DFT results

| compound | space group | system | functional | work function φ [eV] |
|---|---|---|---|---|
| BiRuO3 | R3c | (11-20) surface, 11.6 Å film | RPBE | 4.60 |